Simulation summary

Formula, Theory, Remark, Migration energy of the Si–vacancy pair on Cu sites [eV]
Si diffusion in bulk fcc Cu, RPBE, the same calculation in r2SCAN missed its lab check, 0.65